Calculated properties

HSE06, on r²SCAN+rVV10's cells predicts that Ag2Te4IBr in C2 has a HSE06 gap's slope with pressure of -291.7 meV per GPa.